{"formula": "Zn2SeO", "sg": "P-4m2", "xc": "AM05", "remark": "doubtful: the cell and its end members may not have kept one structure", "energy of mixing from ZnSe and ZnO in the F-43m structure [meV/atom]": 161.6}